compound & space group & system & functional & remark & result \\
\hline
SrPbSe2 (strontium lead selenide) & P4/mmm, #123 & (110) slab, 12.3 Å film & r2SCAN+SOC & - & ionization energy 4.4 eV \\
(110) In2SbBi surface & I-42d, #122 & 7.0 Å film & GW (G₀W₀@r2SCAN) & - & calculated direct band gap 1.032 eV \\
(11-20) La4Te3S surface & R-3m, #166 & 10.9 Å film & r2SCAN+rVV10 & doubtful: it includes the strain energy of another functional's geometry & E_surf 1.0 J/m² \\
CsHS2O7 & P-1, #2 & P atom occupying an O lattice site (P_O) (site 7 of 7), 1 in 28 & DFT-LDA & - & calculated energy gap between occupied and unoccupied states 1.043 eV \\
Yb-Ag-Bi compound YbAgBi & P63mc, #186 & - & MACE-MPA-0 (machine-learned potential) & - & V/N 26 Å^3/atom \\
W-Mo compound W5Mo3 & R32, #155 & (10-10) slab, 8.2 Å film & GGA-PBEsol & - & E_vac − E_F 4.5 eV \\
La2YIrO7 & Ama2 & - & r2SCAN meta-GGA & - & mean Y–neighbor distance (4 nearest neighbors) 2.280 Å \\
TaNb5C3 (tantalum niobium carbide) & R3, #146 & neutral Nb vacancy (V_Nb) (site 2 of 3), 36-atom cell & r2SCAN+SOC & - & electronic density of states near the Fermi level (within about 0.4 eV) 0.487 states/eV per atom \\